Calculated properties

Calculations on BaZrS4 (space group C2/c) (on the lattice of BaTiS4) with PBEsol (remark: doubtful) yield an average electron effective mass of 1.28 mₑ.
With PBEsol, we obtain for BaSr3SeTe3 (space group Amm2) (-1% biaxial strain in the (010) plane) (remark: doubtful) an average electron effective mass of 0.35 mₑ.
With LDA, we obtain for RbKTiCl6 (space group #82) (on the lattice of RbKZrCl6) (remark: doubtful) an average electron effective mass of 2.72 mₑ.
Experiment gives RbCl (rock salt, Fm-3m) an electron mass of 1.04 m_e (polaron mass). With r2SCAN+D3(BJ)-ATM, we obtain for RbCl (space group R3m) an average electron effective mass of 0.44 mₑ.